DFT results

With rev-vdW-DF2, we obtain for boron antimonide (space group P6̄m2) a polycrystalline shear modulus in the Voigt-Reuss-Hill approximation of 28.93 GPa, a Young's modulus (Voigt–Reuss–Hill average) of 72.23 GPa, an elastic constant C11 of 246.0 GPa, an elastic constant C12 of 87.02 GPa, an elastic constant C13 of 0.89 GPa and an elastic constant C33 of 21.08 GPa. With PBE, we obtain for the calcium scandium tantalum oxide Ca₂ScTaO₆ (space group Pmm2) a polycrystalline shear modulus in the Voigt-Reuss-Hill approximation of 48.22 GPa, a Young's modulus (Voigt–Reuss–Hill average) of 125.6 GPa, a Poisson's ratio νH in the Hill approximation of 0.302, a polycrystalline P-wave velocity of 5.872 km s⁻¹ and a polycrystalline transverse sound velocity of 3.128 km s⁻¹. With PET-OMAD-S (machine-learned potential), we obtain for the cadmium titanium arsenide CdTiAs₂ (space group R3m) a polycrystalline shear modulus in the Voigt-Reuss-Hill approximation of 12.24 GPa, a Young's modulus (Voigt–Reuss–Hill average) of 32.82 GPa, an elastic constant C11 of 82.13 GPa, an elastic constant C12 of 61.78 GPa, an elastic constant C13 of -0.03 GPa and an elastic constant C33 of 53.53 GPa. With PET-MAD-S 1.6 (machine-learned potential), we obtain for cubic scandium nitride a polycrystalline shear modulus in the Voigt-Reuss-Hill approximation of 171.0 GPa, a Young's modulus (Voigt–Reuss–Hill average) of 400.3 GPa, an elastic constant C11 of 425.1 GPa, an elastic constant C12 of 91.19 GPa, an elastic constant C44 of 173.8 GPa and a Poisson's ratio νH in the Hill approximation of 0.171. Calculations on Co₂Fe₃ intermetallic (space group C2/m) with MACE-MPA-0 (machine-learned potential) yield a polycrystalline shear modulus in the Voigt-Reuss-Hill approximation of 92.18 GPa, a Young's modulus (Voigt–Reuss–Hill average) of 240.9 GPa, a Poisson's ratio νH in the Hill approximation of 0.307, a polycrystalline P-wave velocity of 6.385 km s⁻¹, a polycrystalline transverse sound velocity of 3.372 km s⁻¹ and an elastic Debye temperature θD of 494.5 K. Calculations on KLaV2O6 (space group P4/mmm) with MACE-MPA-0 (machine-learned potential) yield a polycrystalline shear modulus in the Voigt-Reuss-Hill approximation of 71.35 GPa, a Young's modulus (Voigt–Reuss–Hill average) of 188.0 GPa, an elastic constant C11 of 239.3 GPa, an elastic constant C12 of 133.9 GPa, an elastic constant C13 of 135.6 GPa and an elastic constant C33 of 259.4 GPa. With CHGNet 0.3.0 (machine-learned potential), we obtain for the magnesium chromium tungsten oxide Mg₂CrWO₈ (space group Amm2) a polycrystalline shear modulus in the Voigt-Reuss-Hill approximation of 18.84 GPa, a Young's modulus (Voigt–Reuss–Hill average) of 49.67 GPa, a Poisson's ratio νH in the Hill approximation of 0.319, a polycrystalline P-wave velocity of 4.089 km s⁻¹, a polycrystalline transverse sound velocity of 2.110 km s⁻¹ and an elastic Debye temperature θD of 295.4 K. With MACE-MPA-0 (machine-learned potential), we obtain for TaBaPO₂ (space group P4/mmm) a polycrystalline shear modulus in the Voigt-Reuss-Hill approximation of 61.20 GPa, a Young's modulus (Voigt–Reuss–Hill average) of 156.6 GPa, an elastic constant C11 of 218.3 GPa, an elastic constant C12 of 113.5 GPa, an elastic constant C13 of 40.22 GPa and an elastic constant C33 of 245.2 GPa. Calculations on silver aluminum telluride (space group I4̄2d) with PBE yield a polycrystalline shear modulus in the Voigt-Reuss-Hill approximation of 17.56 GPa, a Young's modulus (Voigt–Reuss–Hill average) of 47.28 GPa, an elastic constant C11 of 67.57 GPa, an elastic constant C12 of 43.31 GPa and an elastic constant C13 of 44.05 GPa. Calculations on InGaP2 (space group P-4m2) (on the lattice of InGaAs2) with PBEsol yield a polycrystalline shear modulus in the Voigt-Reuss-Hill approximation of 36.41 GPa, a Young's modulus (Voigt–Reuss–Hill average) of 84.86 GPa, an elastic constant C11 of 94.91 GPa, an elastic constant C12 of 6.56 GPa and an elastic constant C13 of 24.37 GPa. With PBEsol, we obtain for rocksalt barium selenide (space group Fm3̄m) a polycrystalline shear modulus in the Voigt-Reuss-Hill approximation of 22.80 GPa, a Young's modulus (Voigt–Reuss–Hill average) of 57.56 GPa, an elastic constant C11 of 93.53 GPa, an elastic constant C12 of 13.78 GPa and an elastic constant C44 of 15.40 GPa. When Ge (Fd-3m) is measured, the shear modulus is 54.5 GPa (isotropic aggregate from single-crystal data), the Young's modulus is 138 GPa, the C11 is 129.8 GPa (diamond structure, elastic wave velocity), the C12 is 47.9 GPa (diamond, single crystal), the C44 is 67.1 GPa (single crystal, 298 K) and the Poisson's ratio is 0.28. With WC, we obtain for germanium-I a polycrystalline shear modulus in the Voigt-Reuss-Hill approximation of 46.34 GPa, a Young's modulus (Voigt–Reuss–Hill average) of 113.3 GPa, an elastic constant C11 of 114.0 GPa, an elastic constant C12 of 45.12 GPa, an elastic constant C44 of 56.53 GPa and a Poisson's ratio νH in the Hill approximation of 0.223. With EAM (force field), we obtain for TiNi₃ intermetallic (space group Pm3̄m) (same cell size and shape as TiPt₃) a polycrystalline shear modulus in the Voigt-Reuss-Hill approximation of 19.17 GPa, a Young's modulus (Voigt–Reuss–Hill average) of 52.45 GPa, an elastic constant C11 of 78.19 GPa, an elastic constant C12 of 60.24 GPa, an elastic constant C44 of 31.68 GPa and a Poisson's ratio νH in the Hill approximation of 0.368. With PET-OMAD-S (machine-learned potential), we obtain for the cesium sodium selenide Cs₅NaSe₃ (space group P6̄2m) a polycrystalline shear modulus in the Voigt-Reuss-Hill approximation of 2.76 GPa, a Young's modulus (Voigt–Reuss–Hill average) of 7.64 GPa, an elastic constant C11 of 26.47 GPa, an elastic constant C12 of 21.59 GPa, an elastic constant C13 of 1.01 GPa and an elastic constant C33 of 13.43 GPa. Calculations on CdGeTi₂O₆ (space group R3) with PBE yield a polycrystalline shear modulus in the Voigt-Reuss-Hill approximation of 30.83 GPa, a Young's modulus (Voigt–Reuss–Hill average) of 84.44 GPa, an elastic constant C11 of 214.4 GPa, an elastic constant C12 of 108.0 GPa and an elastic constant C13 of 73.91 GPa. Calculations on OsCs₂Cl₃Br₃ (space group Fmm2) with MACE-MPA-0 (machine-learned potential) yield a polycrystalline shear modulus in the Voigt-Reuss-Hill approximation of 4.06 GPa and a Young's modulus (Voigt–Reuss–Hill average) of 10.44 GPa. Calculations on bismuth niobate (space group Cmmm) with MACE-MPA-0 (machine-learned potential) yield a polycrystalline shear modulus in the Voigt-Reuss-Hill approximation of 57.59 GPa, a Young's modulus (Voigt–Reuss–Hill average) of 154.1 GPa, a Poisson's ratio νH in the Hill approximation of 0.338, a polycrystalline P-wave velocity of 5.841 km s⁻¹, a polycrystalline transverse sound velocity of 2.892 km s⁻¹ and an elastic Debye temperature θD of 394.5 K. Experimentally, unstrained CdS (P63mc) has a shear modulus of 15 GPa and a Young's modulus of 42 GPa. Experimentally, unstrained CdS (hexagonal, P63mc) has a Poisson's ratio of 0.38 (293 K, polycrystal average from single-crystal data). With PET-OMat-S (machine-learned potential), we obtain for cadmium sulphide (space group F4̄3m) (same cell size and shape as CdSe) a polycrystalline shear modulus in the Voigt-Reuss-Hill approximation of 17.07 GPa, a Young's modulus (Voigt–Reuss–Hill average) of 42.00 GPa, an elastic constant C11 of 41.17 GPa, an elastic constant C12 of 18.40 GPa, an elastic constant C44 of 22.39 GPa and a Poisson's ratio νH in the Hill approximation of 0.231. With MACE-MPA-0+D3(BJ) (machine-learned potential), we obtain for the gallium scandium oxide Ga₃ScO₆ (space group R3̄) (R3̄ ordering, 50% unlike pairs) a polycrystalline shear modulus in the Voigt-Reuss-Hill approximation of 79.27 GPa, a Young's modulus (Voigt–Reuss–Hill average) of 209.4 GPa, an ω_max(Γ) of the simulation cell of 673.9 cm-1, a total-energy difference E − E(ordered R3) of 2.993 meV/atom, a Poisson's ratio νH in the Hill approximation of 0.321 and a polycrystalline P-wave velocity of 7.294 km s⁻¹. With PET-OMat-S (machine-learned potential), we obtain for AgCuNiSn intermetallic (space group Pmm2) (remark: doubtful: it relaxed to a cell whose proportions differ from the given one's by over 8%) a polycrystalline shear modulus in the Voigt-Reuss-Hill approximation of 21.62 GPa, a Young's modulus (Voigt–Reuss–Hill average) of 60.74 GPa, a Poisson's ratio νH in the Hill approximation of 0.405, a polycrystalline P-wave velocity of 3.803 km s⁻¹, a polycrystalline transverse sound velocity of 1.522 km s⁻¹ and an elastic Debye temperature θD of 205.8 K. With SevenNet-0 (machine-learned potential), we obtain for CsCl-type PdMg a polycrystalline shear modulus in the Voigt-Reuss-Hill approximation of 19.96 GPa, a Young's modulus (Voigt–Reuss–Hill average) of 55.88 GPa, an elastic constant C11 of 102.4 GPa, an elastic constant C12 of 88.11 GPa and an elastic constant C44 of 38.52 GPa. Calculations on ordered Hf₀.₂₅Zr₀.₇₅O₂ (space group C222) with PBE yield a polycrystalline shear modulus in the Voigt-Reuss-Hill approximation of 41.70 GPa, a Young's modulus (Voigt–Reuss–Hill average) of 115.8 GPa, a Poisson's ratio νH in the Hill approximation of 0.389, a polycrystalline P-wave velocity of 6.443 km s⁻¹ and a polycrystalline transverse sound velocity of 2.745 km s⁻¹. With PET-MAD-S 1.6 (machine-learned potential), we obtain for SnCa₂PCl₃ (space group P4/mmm) a polycrystalline shear modulus in the Voigt-Reuss-Hill approximation of 20.95 GPa, a Young's modulus (Voigt–Reuss–Hill average) of 54.01 GPa, an elastic constant C11 of 90.20 GPa, an elastic constant C12 of 15.01 GPa, an elastic constant C13 of 16.98 GPa and an elastic constant C33 of 107.6 GPa. Experiment gives CdTe (F-43m) a shear modulus of 14.2 GPa. Experiment gives CdTe (zincblende, F-43m) a Young's modulus of 37 GPa. Calculations on hexagonal cadmium telluride with r2SCAN+D3(BJ) yield a polycrystalline shear modulus in the Voigt-Reuss-Hill approximation of 13.40 GPa, a Young's modulus (Voigt–Reuss–Hill average) of 36.34 GPa, an elastic constant C11 of 60.92 GPa, an elastic constant C12 of 35.51 GPa and an elastic constant C13 of 28.74 GPa. Calculations on the lutetium scandium nitride LuSc₂N₃ (space group Immm) with PBE yield a polycrystalline shear modulus in the Voigt-Reuss-Hill approximation of 148.0 GPa, a Young's modulus (Voigt–Reuss–Hill average) of 351.5 GPa, a Poisson's ratio νH in the Hill approximation of 0.188, a polycrystalline P-wave velocity of 7.441 km s⁻¹, a polycrystalline transverse sound velocity of 4.614 km s⁻¹ and an elastic Debye temperature θD of 657.6 K. Calculations on Nb₄C₃N (space group Pm3̄m) with PBEsol yield a polycrystalline shear modulus in the Voigt-Reuss-Hill approximation of 207.7 GPa, a Young's modulus (Voigt–Reuss–Hill average) of 513.6 GPa, an elastic constant C11 of 723.5 GPa, an elastic constant C12 of 125.3 GPa and an elastic constant C44 of 162.1 GPa. Calculations on the lutetium scandium indium nitride Lu₂ScInN₄ (space group R3m) with PET-MAD-S 1.6+D3(BJ) (machine-learned potential) yield a polycrystalline shear modulus in the Voigt-Reuss-Hill approximation of 129.3 GPa, a Young's modulus (Voigt–Reuss–Hill average) of 315.0 GPa, an elastic constant C11 of 378.4 GPa, an elastic constant C12 of 92.50 GPa, an elastic constant C13 of 88.16 GPa and an elastic constant C33 of 384.4 GPa. Calculations on ordered Mg₀.₂Zn₀.₈Se (space group R3m) with SevenNet-l3i5 (machine-learned potential) yield a polycrystalline shear modulus in the Voigt-Reuss-Hill approximation of 18.72 GPa, a Young's modulus (Voigt–Reuss–Hill average) of 50.30 GPa, an elastic constant C11 of 83.37 GPa, an elastic constant C12 of 40.12 GPa, an elastic constant C13 of 35.12 GPa and an elastic constant C33 of 94.68 GPa. With PET-OMat-S (machine-learned potential), we obtain for CsCl-type RhY a polycrystalline shear modulus in the Voigt-Reuss-Hill approximation of 43.59 GPa, a Young's modulus (Voigt–Reuss–Hill average) of 115.1 GPa, an elastic constant C11 of 189.6 GPa, an elastic constant C12 of 65.03 GPa, an elastic constant C44 of 34.22 GPa and a Poisson's ratio νH in the Hill approximation of 0.320. Calculations on TiHfSrBaO₆ (space group P4/mmm) with MACE-MPA-0+D3(BJ) (machine-learned potential) yield a polycrystalline shear modulus in the Voigt-Reuss-Hill approximation of 104.4 GPa, a Young's modulus (Voigt–Reuss–Hill average) of 260.3 GPa, an ω_max(Γ) of the simulation cell of 855.2 cm-1 and a total-energy difference E − E(ordered P42/mmc) of -5.345 meV/atom. Calculations on NbW₂ intermetallic (space group Fmmm) with CHGNet 0.3.0 (machine-learned potential) yield a polycrystalline shear modulus in the Voigt-Reuss-Hill approximation of 47.38 GPa, a Young's modulus (Voigt–Reuss–Hill average) of 134.7 GPa, a Poisson's ratio νH in the Hill approximation of 0.421, a polycrystalline P-wave velocity of 4.792 km s⁻¹, a polycrystalline transverse sound velocity of 1.766 km s⁻¹ and an elastic Debye temperature θD of 233.2 K. With PET-OMAD-S (machine-learned potential), we obtain for the calcium scandium silicide CaSc₂Si₂ (space group P4mm) a polycrystalline shear modulus in the Voigt-Reuss-Hill approximation of 9.80 GPa, a Young's modulus (Voigt–Reuss–Hill average) of 27.10 GPa, an elastic constant C11 of 85.41 GPa, an elastic constant C12 of 2.28 GPa, an elastic constant C13 of 33.17 GPa and an elastic constant C33 of 41.66 GPa.